First-principles data

Within r2SCAN, Pt5Ag (P-62m) is found to have a lowest ω_opt(Γ) (< 0 if imaginary) of 43.54 cm-1. Co3Pb intermetallic (Cmcm, orthorhombic) was studied in PBEsol, where its lowest ω_opt(Γ) (< 0 if imaginary) equals 63.21 cm-1.